First-principles data

At the r2SCAN level, Si: silicon with 1 Pd and 2 H added, and 1 Si removed, in charge state −1, structure 606cb8 shows an energy relative to the starting structure of -0.96 eV.